DFT results

## C15H10Br4N2 in P-1, #2
r2SCAN+rVV10 results
Br 4p electron count per atom (filled states): 5.0
DOS-weighted average of E − E_VBM over occupied Br 4p states: -2.93 eV

## Y4SiTe2Se in P2/m
r2SCAN+rVV10 results
Y 4d electron count per atom (filled states): 2.1
occupied Y 4d band center relative to the Fermi level: -3.20 eV
Si 3p electron count per atom (filled states): 3.3
occupied Si 3p band center relative to the Fermi level: -2.09 eV
Te 5s electron count per atom (filled states): 1.6
occupied Te 5s band center relative to the Fermi level: -12.45 eV

## C14H10CdN6S2 in P-1
r2SCAN+rVV10 results
H 1s electron count per atom (filled states): 0.7
DOS-weighted average of E − E_VBM over occupied H 1s states: -6.26 eV
S 3p electron count per atom (filled states): 4.4
DOS-weighted average of E − E_VBM over occupied S 3p states: -2.05 eV

## SrHClF2 in P21/m, #11
r²SCAN results
H 1s electron count per atom (filled states): 0.3
DOS-weighted average of E − E_VBM over occupied H 1s states: -7.48 eV
Cl 3p electron count per atom (filled states): 5.8
DOS-weighted average of E − E_VBM over occupied Cl 3p states: -1.08 eV
F 2p electron count per atom (filled states): 5.7
DOS-weighted average of E − E_VBM over occupied F 2p states: -3.72 eV

## C2H10Cl4CuN2 in P21/c
r2SCAN+rVV10 results
N 2p electron count per atom (filled states): 3.9
DOS-weighted average of E − E_VBM over occupied N 2p states: -8.24 eV
H 1s electron count per atom (filled states): 0.5
DOS-weighted average of E − E_VBM over occupied H 1s states: -7.02 eV
Cu 3d electron count per atom (filled states): 9.4
DOS-weighted average of E − E_VBM over occupied Cu 3d states: -2.23 eV

## Na2LuF6 in P1, #1
r²SCAN results
Lu 5d electron count per atom (filled states): 1.0
DOS-weighted average of E − E_VBM over occupied Lu 5d states: -2.58 eV
Lu 4f electron count per atom (filled states): 14
DOS-weighted average of E − E_VBM over occupied Lu 4f states: -0.36 eV
F 2p electron count per atom (filled states): 5.6
DOS-weighted average of E − E_VBM over occupied F 2p states: -1.75 eV

## La2Ir5Ge3 in Ibam, #72
r²SCAN results
Ge 4s electron count per atom (filled states): 1.4
occupied Ge 4s band center relative to the Fermi level: -9.58 eV
Ge 4p electron count per atom (filled states): 2.7
occupied Ge 4p band center relative to the Fermi level: -4.13 eV

## Ca3Ni2Si4 in C2/m, #12
r²SCAN results
Ni 3d electron count per atom (filled states): 9.0
occupied Ni 3d band center relative to the Fermi level: -2.34 eV
Si 3p electron count per atom (filled states): 3.4
occupied Si 3p band center relative to the Fermi level: -3.12 eV

## Cs3Cr2O8H in C2/m, #12
r²SCAN results
H 1s electron count per atom (filled states): 0.3
DOS-weighted average of E − E_VBM over occupied H 1s states: -5.70 eV

## C17H16O2S in P-1, #2
r2SCAN+rVV10 results
C 2p electron count per atom (filled states): 2.9
DOS-weighted average of E − E_VBM over occupied C 2p states: -4.56 eV
H 1s electron count per atom (filled states): 0.7
DOS-weighted average of E − E_VBM over occupied H 1s states: -5.36 eV
O 2p electron count per atom (filled states): 4.8
DOS-weighted average of E − E_VBM over occupied O 2p states: -3.40 eV

## C16H20O2 in P-1, #2
r2SCAN+rVV10 results
C 2p electron count per atom (filled states): 2.9
DOS-weighted average of E − E_VBM over occupied C 2p states: -5.27 eV
H 1s electron count per atom (filled states): 0.7
DOS-weighted average of E − E_VBM over occupied H 1s states: -5.62 eV
O 2p electron count per atom (filled states): 4.2
DOS-weighted average of E − E_VBM over occupied O 2p states: -5.05 eV

## La6Sn2SbSe3 in C2/m, #12
r2SCAN+rVV10 results
Sn 5p electron count per atom (filled states): 3.0
occupied Sn 5p band center relative to the Fermi level: -1.16 eV
Sb 5s electron count per atom (filled states): 1.5
occupied Sb 5s band center relative to the Fermi level: -9.04 eV
Sb 5p electron count per atom (filled states): 3.7
occupied Sb 5p band center relative to the Fermi level: -2.20 eV

## La2Rh4Sb3 in Cmce, #64
r²SCAN results
Sb 5s electron count per atom (filled states): 1.5
occupied Sb 5s band center relative to the Fermi level: -10.22 eV
Sb 5p electron count per atom (filled states): 3.2
occupied Sb 5p band center relative to the Fermi level: -3.98 eV

## Ca2Pd3ZnSn4 in P-4m2, #115
r²SCAN results
Pd 4d electron count per atom (filled states): 9.4
occupied Pd 4d band center relative to the Fermi level: -3.36 eV
Zn 3d electron count per atom (filled states): 10
occupied Zn 3d band center relative to the Fermi level: -7.52 eV
Sn 5s electron count per atom (filled states): 1.5
occupied Sn 5s band center relative to the Fermi level: -7.60 eV

## Cs3RbMn2Cl9 in P-3m1, #164
r2SCAN+U+rVV10 results
Cs 5p electron count per atom (filled states): 6.0
occupied Cs 5p band center relative to the Fermi level: -7.00 eV
Rb 4p electron count per atom (filled states): 6.0
occupied Rb 4p band center relative to the Fermi level: -9.54 eV
Mn 3d electron count per atom (filled states): 5.1
occupied Mn 3d band center relative to the Fermi level: -3.68 eV

## CuPd3F9 in Cc
r2SCAN+U results
Cu 3d electron count per atom (filled states): 9.1
DOS-weighted average of E − E_VBM over occupied Cu 3d states: -4.26 eV
Pd 4d electron count per atom (filled states): 8.2
DOS-weighted average of E − E_VBM over occupied Pd 4d states: -1.96 eV
F 2p electron count per atom (filled states): 5.6
DOS-weighted average of E − E_VBM over occupied F 2p states: -4.42 eV

## La3CoRu in P21/m
r²SCAN results
Ru 4d electron count per atom (filled states): 7.4
occupied Ru 4d band center relative to the Fermi level: -1.93 eV

## Y2Mg7 in Cmcm, #63
r²SCAN results
Y 4d electron count per atom (filled states): 2.6
occupied Y 4d band center relative to the Fermi level: -1.22 eV

## NiCo2O6 in Cmce
r2SCAN+U+rVV10 results
Ni 3d electron count per atom (filled states): 7.9
DOS-weighted average of E − E_VBM over occupied Ni 3d states: -3.69 eV
Co 3d electron count per atom (filled states): 6.9
DOS-weighted average of E − E_VBM over occupied Co 3d states: -3.56 eV
O 2p electron count per atom (filled states): 4.8
DOS-weighted average of E − E_VBM over occupied O 2p states: -3.08 eV

## Zn2AsBr in I-42d, #122
r2SCAN+rVV10 results
Zn 3d electron count per atom (filled states): 10
DOS-weighted average of E − E_VBM over occupied Zn 3d states: -6.41 eV
As 4s electron count per atom (filled states): 1.8
DOS-weighted average of E − E_VBM over occupied As 4s states: -10.15 eV
As 4p electron count per atom (filled states): 4.7
DOS-weighted average of E − E_VBM over occupied As 4p states: -1.65 eV

## TlCaRhF6 in Imma, #74
r²SCAN results
F 2p electron count per atom (filled states): 5.6
DOS-weighted average of E − E_VBM over occupied F 2p states: -4.25 eV

## Sc3IrAl3Ge2 in P-62m, #189
r²SCAN results
Sc 3d electron count per atom (filled states): 1.9
occupied Sc 3d band center relative to the Fermi level: -2.50 eV
Ir 5d electron count per atom (filled states): 8.1
occupied Ir 5d band center relative to the Fermi level: -3.56 eV
Al 3p electron count per atom (filled states): 2.3
occupied Al 3p band center relative to the Fermi level: -4.22 eV

## Tl2Ag2MnO6 in C2/m, #12
r²SCAN results
Mn 3d electron count per atom (filled states): 4.8
DOS-weighted average of E − E_VBM over occupied Mn 3d states: -3.82 eV
O 2p electron count per atom (filled states): 4.9
DOS-weighted average of E − E_VBM over occupied O 2p states: -3.34 eV

## La6AsSe2S3 in C2/m, #12
r2SCAN+rVV10 results
La 5d electron count per atom (filled states): 2.1
La 4f electron count per atom (filled states): 0.2
occupied La 4f band center relative to the Fermi level: -2.39 eV
As 4s electron count per atom (filled states): 1.4
occupied As 4s band center relative to the Fermi level: -10.59 eV
As 4p electron count per atom (filled states): 3.7